## MoO12TeW2 (P1)
PBE results
remark: doubtful: the cell and its end members may not have kept one structure
energy of mixing from WMoO6 and WTeO6 in the P21 structure: 5.231 meV/atom